Simulation summary

## Mg on the Ti site at the (011) twin boundary in C54 TiSi2, most stable site, one solute atom per 1.13 nm², with a the shortest axis and c the longest
DFT (r2SCAN) results
shortest Mg–Si interatomic distance involving the solute: 2.74 Å
shortest Mg–Ti interatomic distance involving the solute: 3.09 Å
Bader charge of the Mg solute: 1.62 e
Voronoi atomic volume of segregated Mg: 16.5 Å^3